DFT results

formula & space group & functional & result \\
\hline
Ti2SnO6 & Ima2 & rigid-ion Morse (force field) & bulk elastic modulus 24 GPa \\
Ta6RuCo & Pm-3 & GGA-PBEsol & formation energy -0.17 eV atom⁻¹ \\